Simulation summary

a monoclinic SnCuLiS3(110) slab (Cc, no. 9) was studied in r2SCAN meta-GGA, where its E_surf equals 0.4 J/m2.
a triclinic ordered Cs2Li2CuGaSe2.5S1.5(-111) slab (P1, no. 1) was studied in r2SCAN meta-GGA, where its E_surf equals 0.4 J/m2.
Within r2SCAN meta-GGA, a rhombohedral CoMo3Ti4(11-26) slab (R-3m, no. 166) is found to have an E_surf of 2.4 J/m2.
Within r2SCAN meta-GGA, a hexagonal TcTa3S6(0001) slab (P6_322, no. 182) is found to have an E_surf of 1.1 J/m2.
an orthorhombic NdCs2Cl5(102) slab (Pnma, no. 62) was studied in r²SCAN+rVV10, where its E_surf equals 0.2 J/m2.